Calculated properties

DFT (r2SCAN) run on Mo2Ru3Ni (P-6m2) (remark: doubtful) finished: Voigt–Reuss–Hill shear modulus = 113.9 GPa, aggregate Young's modulus Y (VRH) = 299.8 GPa, elastic tensor component C11 = 427.9 GPa, elastic tensor component C12 = 204.4 GPa, elastic tensor component C13 = 174.0 GPa, elastic tensor component C33 = 478.8 GPa
DFT (PBEsol) run on KRh2P2 (I4/mmm), (100) surface, 3.9 Å thick finished: surface energy = 1.19 J/m²
DFT (PBEsol) run on Y2NiAl8 (P4/mmm), neutral Al interstitial, 33-atom cell, from the pure elements finished: defect formation energy = 1.28 eV
DFT (r2SCAN) run on ordered W0.25Mo1.75N (Pmm2), W_Mo[0] (site 7 of 7), 24 atoms/cell finished: mean density of states in a window of roughly ±0.4 eV centred on E_F = 0.581 states/eV per atom
vdW-DF-cx run on GeBiTe3 (P-31m), P_Te, 1 in every 18 substituted (remark: doubtful: it includes the strain energy of another functional's geometry) finished: substitutional energy = 1.08 eV
hybrid DFT (HSE06) run on ordered In0.125Ga0.875Sb (Pmm2), V_Sb[0] (site 2 of 6), 32 atoms/cell finished: calculated E_LUMO − E_HOMO = 0.000 eV
DFT (r2SCAN) run on C49 hafnium disilicide (Cmcm), Pb_Si (next to 4 Hf and 4 Si), with 12.5% lead (remark: doubtful: the k-mesh, or the interpolation on it, may be too coarse) finished: mean density of states in a window of roughly ±0.4 eV centred on E_F = 0.276 states/eV per atom
DFT (r2SCAN) run on IrNi3 (P4/mmm), (110) surface, 11.0 Å thick finished: electron work function = 5.09 eV
MACE-MPA-0 (machine-learned potential) run on Zr5MnSb3 (P6_3/mcm), W_Zr (8-fold site), 1 in every 20 substituted finished: substitutional energy = 2.23 eV
hybrid DFT (HSE06) run on HfPd5Cu2 (I4/mmm), (100) surface, 6.0 Å thick finished: electron work function = 4.60 eV
DFT (PBEsol) run on Cs2MgBrCl3 (Immm) finished: static dielectric constant ε_0 = 8.0
hybrid DFT (HSE06) run on ordered Mg0.75Cd0.25Se (P-43m) finished: calculated max. energy gap near E_F = 3.003 eV, calculated E_LUMO − E_HOMO = 3.003 eV
DFT (r2SCAN) run on Ti3Rh (Cmcm), Nb_Ti (site 1 of 2), 1 in every 24 substituted finished: substitutional energy = 0.09 eV
LAK run on Hf2IrRhAs2 (P-4m2) finished: volume per atom = 19.1 Å³/atom
DFT (PBEsol) run on V2WSi6 (C222) (remark: without LO-TO splitting) finished: highest phonon wavenumber at q = 0 (without LO–TO splitting) = 450 cm⁻¹
SG4 run on Sc5PtAu4 (P4/mmm), Ti_Sc (site 2 of 3), 1 in every 20 substituted (remark: doubtful: it includes the strain energy of another functional's geometry) finished: substitutional energy = 1.00 eV